Simulation summary

According to PET-OMAD-S (machine-learned potential), AlB (R-3m) has a bulk elastic modulus of 135 GPa.

At the PBEsol level, hexagonal HfMoP (P6̄2m) (cell parameters taken from HfTiP) shows an electron-phonon resistivity at 300 K of 59 micro-ohm cm.

At the HSE06+BSE level, trigonal calcium magnesium nitride (P3̄m1) (uniaxially strained by -0.75% along [0001]) shows a n at 589 nm including e–h interaction of 2.539.

At the r2SCAN level, orthorhombic LaSrPdAg (Amm2) shows an average volume per atom of 28 A^3/atom.

At the rVV10 level, trigonal HgGeS (P3m1) shows a lowest zone-centre optic mode frequency (negative when imaginary) of 23.47 1/cm.

At the r2SCAN+rVV10 level, monoclinic SnHfSi₂O₈ (C2/m) shows a calculated lowest direct band-gap energy E_dir of 3.676 eV.

At the LDA level, tetragonal Mg₄Cu₄As₃P (I4mm) shows an electronic density of states near the Fermi level (within about 0.4 eV) of 0.079 states/eV per atom.

According to r2SCAN, FrCdCl3 (Pm-3m) (+2.25% shear strain between [110] and [001]) has a static dielectric constant κ of 10.